tetragonal AgInS2, (110) slab, 8.4 Å film
functional: LDA
surface energy γ: 0.55 J m-2

1T-TiS2, neutral S_i center, under +1% of biaxial strain in the (0001) plane, 27-atom cell
functional: HSE06
calculated largest spacing between adjacent energy levels near the Fermi level: 0.828 eV
calculated highest occupied to lowest unoccupied eigenvalue gap: 0.828 eV
measured: undoped TiS2 (C6 (CdI2 type), P-3m1): optical gap = 0.7 eV (298 K, near-stoichiometric, slightly Ti-rich)

wurtzite ZnS (P63mc), (11-20) surface, 7.6 Å film
functional: HSE06
ionization potential (IP): 6.91 eV
measured: ZnS (phase not stated): ionisation energy = 7.5 eV (photothreshold)

LaYAl2O6 (R32), neutral V_Al center, 40-atom cell, from the pure elements
functional: SevenNet-0 (machine-learned potential)
defect formation enthalpy ΔH_f: 11.09 eV

Sc3In2N5 (C2/m), neutral N_i center, 30-atom cell
functional: PBEsol
calculated largest spacing between adjacent energy levels near the Fermi level: 0.252 eV
calculated highest occupied to lowest unoccupied eigenvalue gap: 0.000 eV

ZrTi2O (Cmmm)
functional: PBEsol
calculated band gap E_g: 0.00 eV

Co3NiGeSi3 (R3), neutral Ge vacancy, 32-atom cell, from the pure elements
functional: PBEsol
defect formation enthalpy ΔH_f: 1.02 eV

Na2Mg2SbAs (Pmma)
functional: HSE06
calculated direct band gap: 1.712 eV

open-framework Si (Si24) (Cmcm), neutral V_Si center (site 2 of 3), 60-atom cell
functional: HSE03
max. atomic spin moment m_s: 0.000 Bohr magnetons

CoPd2Ni5Si8 (Pm)
functional: r2SCAN
average volume per atom: 12.6 Å³/atom

KRb2Au3Sb2 (R-3m), neutral Au vacancy, 32-atom cell, from the pure elements
functional: rSCAN
remark: doubtful: it includes the strain energy of another functional's geometry
defect formation enthalpy ΔH_f: 1.00 eV

Sn2GeSeTe2 (P2_1/m), (010) slab, 6.5 Å film
functional: HSE06@PBE
calculated band gap E_g: 0.95 eV

BiSbSTe2 (C2/m), 2D slab, 1 layer
functional: PBE+D3(BJ)
electron affinity χ: 4.25 eV

WVS4 (P-6m2), P_S center (next to 3 W), 25% P
functional: WC
electronic DOS in a window of about ±0.4 eV centered on the Fermi energy: 0.672 states/eV per atom
spin polarization near the Fermi level: -7.16 %
total magnetization of the cell: 0.639 Bohr magnetons
max. atomic spin moment m_s: 0.517 Bohr magnetons

GaAlNP (P3m1), (11-20) slab, 5.3 Å film
functional: HSE06
calculated band gap E_g: 1.91 eV

Na4BrF3 (Pm-3m)
functional: PBE
bulk modulus K: 31 GPa